First-principles data

MgKI3 (space group P6_3/mmc, no. 194) (temperature: 300) was studied in PET-OMAD, anharmonic (SCPH) (on a structure that the potential relaxed and DFT didn't), where its static frequency of the softest supercell mode at room temperature from SCPH with an MLIP equals -14 cm-1, its static frequency of the softest cell-doubling mode at room temperature (SCPH, machine-learned potential) equals -7 cm-1 and its anharmonicity measure σ^A at room temperature (SCPH, MLIP) equals 0.54.
Within PET-OMAD, anharmonic (SCPH) (on a structure that the potential relaxed and DFT didn't), Be2Co (space group I4/mmm, no. 139) (temperature: 300) is found to have a static frequency of the softest supercell mode at room temperature from SCPH with an MLIP of 85 cm-1, a static frequency of the softest cell-doubling mode at room temperature (SCPH, machine-learned potential) of 102 cm-1, an anharmonicity measure σ^A at room temperature (SCPH, MLIP) of 0.19, a MLIP-based SCPH lattice vibrational free energy at room temperature of 54.7 meV/atom and a SCPH stabilisation temperature with a machine-learned force field of 0.0 K.
Within PET-OMat, anharmonic (SCPH), on a structure that the potential relaxed and DFT didn't, PrAgCl4 (space group P3, no. 143) (temperature: 300) is found to have a static frequency of the softest supercell mode at room temperature from SCPH with an MLIP of -20 cm-1, a static frequency of the softest cell-doubling mode at room temperature (SCPH, machine-learned potential) of -20 cm-1, a static SCPH frequency of the lowest zone-center optical mode (when polar) at room temperature using an MLIP of -17 cm-1, a σ^A (300 K, SCPH, MLIP, incl. zero-point motion) of 0.42 and a lattice anharmonicity σ at room temperature (SCPH with a machine-learned force field, zero-point effects omitted) of 0.43.
Within PET-OMAD, anharmonic (SCPH) (on a structure that the potential relaxed and DFT didn't), NaCd4P3 (space group R-3m) (temperature: 300) is found to have a static frequency of the softest supercell mode at room temperature from SCPH with an MLIP of -15 cm-1, a static frequency of the softest cell-doubling mode at room temperature (SCPH, machine-learned potential) of 12 cm-1, a static SCPH frequency of the lowest zone-center optical mode (when polar) at room temperature using an MLIP of 40 cm-1, an anharmonicity measure σ^A at room temperature (SCPH, MLIP) of 0.37 and a SCPH stabilisation temperature with a machine-learned force field of 1230 K.